DFT results

| formula | symmetry | case | method | remark | result |
|---|---|---|---|---|---|
| TiHf$_{2}$Se$_{6}$ | No. 148 | uniaxial [11$\bar{2}$0] strain of +2.4%, laterally clamped | vdW-DF | doubtful | DOS within ~0.2 eV of E$_{F}$ 0.082 states/eV per atom |
| hcp K | No. 194 | - | PBEsol | doubtful: the k-mesh, or the interpolation on it, may be too coarse | DOS within ~0.2 eV of E$_{F}$ 0.745 states/eV per atom; Fermi-surface average of v$_{F}$ 7.901 10⁵ m/s |
| Pb$_{2}$SnSr | No. 123 | at 1.5 gigapascals | r2SCAN | doubtful | DOS within ~0.2 eV of E$_{F}$ 0.354 states/eV per atom; Fermi-surface average of v$_{F}$ 5.099 10⁵ m/s |
| SbB$_{3}$N$_{4}$ | No. 25 | in the unit cell of AlB$_{3}$N$_{4}$ | vdW-DF | - | DOS within ~0.2 eV of E$_{F}$ 0.359 states/eV per atom |
| TaAlSe$_{2}$Te$_{2}$ | - | atomically thin sheet, uniaxial strain ε$_{xx}$ = -1.5%, x ∥ shortest lattice vector | PBEsol | - | DOS within ~0.2 eV of E$_{F}$ 0.253 states/eV per atom; uniaxial stress (tension positive) -0.780 N/m |
| body-centered cubic Mo | - | at 4 gigapascals | r2SCAN | - | DOS within ~0.2 eV of E$_{F}$ 0.566 states/eV per atom; Fermi-surface average of v$_{F}$ 8.433 10⁵ m/s |
| Sr$_{2}$PNbO$_{6}$ | No. 123 | - | PBEsol | - | DOS within ~0.2 eV of E$_{F}$ 0.120 states/eV per atom |
| YLaP$_{2}$ | No. 123 | - | PBEsol | - | DOS within ~0.2 eV of E$_{F}$ 0.106 states/eV per atom |
| TiN | No. 194 | - | SCAN | - | DOS within ~0.2 eV of E$_{F}$ 0.356 states/eV per atom |
| hcp Pd | No. 194 | - | PBEsol | doubtful: the average over energy may be far from the value at the Fermi level itself, and can even change the other way | DOS within ~0.2 eV of E$_{F}$ 2.414 states/eV per atom |
| Au$_{2}$BaPAs | No. 107 | - | PBEsol | - | DOS within ~0.2 eV of E$_{F}$ 0.246 states/eV per atom |
| PdNiGe2 | Pmn21 | +2.4% biaxial strain in the (001) plane | PBEsol | - | DOS within ~0.2 eV of E$_{F}$ 0.288 states/eV per atom; E$_{strained}$ − E$_{unstrained}$ 9.523 meV atom⁻¹; average in-plane stress (σ$_{xx}$ + σ$_{yy}$)/2 (tensile > 0) 4.007 GPa |